[DFT (LDA)] tetragonal RbMgH2F (#123), uniaxial [110] strain of +0.75%: energy relative to the unstrained cell = 0.235 meV/atom, uniaxial stress, positive in tension = 0.782 GPa
[DFT-HSE06] cubic CaHgNi4 (#216) (remark: doubtful: the run may have ended in a false, metastable or unconverged electronic or spin state): magnetic moment = 0.34 μB per atom